Computed values

MnSb<sub>2</sub>O<sub>6</sub> (space group P-31m, #162) / HSE06 / maximum phonon frequency ω<sub>max</sub> at Γ (HSE06, no NAC): 679 cm^-1 / IR intensity of the strongest mode (HSE06): 2286 km/mol per formula unit / volume-normalised total infrared band strength at the HSE06 level: 53.21 km/mol per Å³ / strongest IR line intensity normalized to the sum of all IR intensities, calculated with HSE06: 39 % / position of the strongest IR peak (HSE06): 530 cm^-1